Calculated properties

- Ca3Cu4Si2 in C2/m: r2SCAN interband imaginary permittivity ε″ at 0.5 eV 56, interband imaginary permittivity ε″ at 0.75 eV 40, interband imaginary permittivity ε″ at 1 eV 31, interband imaginary permittivity ε″ at 1.25 eV 21, interband imaginary permittivity ε″ at 1.5 eV 17, interband imaginary permittivity ε″ at 2 eV 18